DFT results

Task: estimate the HSE06 result for ScTiCuAl$_{3}$ [P-6m2] (m/n superlattice, m = 2, n = 2).
Answer: density of states within about 0.4 eV of the Fermi level 0.434 states/eV per atom